According to r2SCAN with semicore states, an In atom (bonded to 6 O at 2.07 to 2.29 Å) (the lower in coupling of 2 such) in In-Ga-Zn oxide (amorphous, 3:2:1 metal atomic ratio) (quenched structure 5, no defects) (remark: such values missed their lab check, which had only other elements; a learned potential made the glass) has a ¹¹⁵In quadrupole coupling C_Q (eQV_zz/h) of -283 MHz.
According to LAK on r2SCAN geometries, an In atom (bonded to 5 O at 2.06 to 2.37 Å) in In-Ga-Zn oxide (amorphous, 2:1:3 metal atomic ratio) (quenched structure 3, no defects) (remark: such values missed their lab check, which had only other elements; a learned potential made the glass) has a ¹¹⁵In quadrupole coupling C_Q (eQV_zz/h) of 193 MHz.
At the HSE06 on r2SCAN geometries level, an In atom (bonded to 5 O; 2.54 Å from the defect) at interstitial H (charge -1; as a hydroxyl; nearest metals In at 2.5 Å, In at 2.6 Å, In at 2.8 Å, In at 2.8 Å and In at 3.0 Å) in amorphous In2O3 (remark: such values missed their lab check, which had only other elements; a learned potential made the glass; it may ionize in a larger cell; metals trap two of the electrons, and in HSE06 such forms are almost never as stable as charge +1; includes a lasting rearrangement of the glass) shows a ¹¹⁵In quadrupole coupling C_Q (eQV_zz/h) of -245 MHz.
At the LAK on r2SCAN geometries level, an In atom (bonded to 6 O; 2.43 Å from the defect) at interstitial H (charge +1; as a hydroxyl; nearest metals In at 2.4 Å, In at 2.4 Å, In at 2.7 Å, Ga at 2.7 Å and Ga at 2.9 Å) in amorphous oxide of In and Ga in the atomic ratio 2:1 (remark: such values missed their lab check, which had only other elements; a learned potential made the glass) shows a ¹¹⁵In quadrupole coupling C_Q (eQV_zz/h) of 238 MHz.
At the HSE06 on r2SCAN geometries level, an In atom (bonded to 6 O; 3.85 Å from the defect) at an O vacancy holding one H (charge +1; as H on metal; the missing O was bonded to 2 In and 2 Zn; nearest metals Zn at 1.7 Å, Zn at 1.8 Å, In at 2.5 Å, In at 2.7 Å and Zn at 3.6 Å) in amorphous In-Ga-Zn oxide (In:Ga:Zn = 3:1:1) (remark: such values missed their lab check, which had only other elements; a learned potential made the glass) shows a ¹¹⁵In quadrupole coupling C_Q (eQV_zz/h) of 152 MHz.
At the r2SCAN level, an In atom (bonded to 5 O; to 6 O without the defect; 3.85 Å from the defect) at an O vacancy (charge +2; the missing O was bonded to 2 In and 1 Zn; nearest metals In at 2.4 Å, Zn at 2.6 Å, In at 2.8 Å, In at 3.0 Å and In at 3.1 Å) in amorphous oxide of In and Zn in the atomic ratio 2:1 (remark: such values missed their lab check, which had only other elements; a learned potential made the glass) shows a ¹¹⁵In quadrupole coupling C_Q (eQV_zz/h) of -229 MHz and an electric-field-gradient (EFG) asymmetry η of 0.68.
According to LAK on r2SCAN geometries, an In atom (neighbours O at 2.04, 2.10, 2.12, 2.13 and 2.15 Å; nearest metal In at 3.19 Å; 2.6 Å from the defect) at interstitial H (charge +1; as a hydroxyl; nearest metals In at 2.6 Å, In at 2.8 Å, In at 2.9 Å, In at 2.9 Å and In at 3.1 Å) in amorphous oxide of In and Zn in the atomic ratio 5:1 (remark: such values missed their lab check, which had only other elements; a learned potential made the glass) has a ¹¹⁵In quadrupole coupling C_Q (eQV_zz/h) of -139 MHz and an electric-field-gradient (EFG) asymmetry η of 0.89.
At the LAK on r2SCAN geometries level, an In atom (bonded to 6 O; 3.75 Å from the defect) at an O vacancy holding one H (charge +1; as H on metal; the missing O was bonded to 4 In; nearest metals In at 2.0 Å, In at 2.2 Å, In at 2.4 Å, In at 2.6 Å and In at 3.3 Å) in amorphous In-Ga oxide (In:Ga = 3:1) (remark: such values missed their lab check, which had only other elements; a learned potential made the glass) shows a ¹¹⁵In quadrupole coupling C_Q (eQV_zz/h) of 178 MHz.
According to r2SCAN, an In atom (bonded to 6 O; 4.00 Å from the defect) at an O vacancy with one H 3.3 Å away (charge -1; as H on metal; the missing O was bonded to 2 Ga and 1 Zn; the metals nearest to the vacant site are Ga at 1.6 Å, In at 2.0 Å, Ga at 2.2 Å, Zn at 3.3 Å and In at 3.7 Å) in In-Ga-Zn oxide (amorphous, 10:1:1 metal atomic ratio) (remark: such values missed their lab check, which had only other elements; a learned potential made the glass; it may ionize in a larger cell; metals trap two of the electrons, and in HSE06 such forms are almost never as stable as charge +1; includes a lasting rearrangement of the glass) has a ¹¹⁵In quadrupole coupling C_Q (eQV_zz/h) of -108 MHz and an electric-field-gradient (EFG) asymmetry η of 0.83.
According to LAK on r2SCAN geometries, an In atom (bonded to 5 O; to 6 O without the defect; 3.81 Å from the defect) at an O vacancy holding two H (charge 0; as two H on metals; the missing O was bonded to 3 In and 1 Ga; nearest metals In at 1.9 Å, In at 2.1 Å, Ga at 2.4 Å, In at 2.5 Å and In at 3.9 Å) in amorphous oxide of In and Ga in the atomic ratio 1:1 (remark: such values missed their lab check, which had only other elements; a learned potential made the glass) has a ¹¹⁵In quadrupole coupling C_Q (eQV_zz/h) of 370 MHz.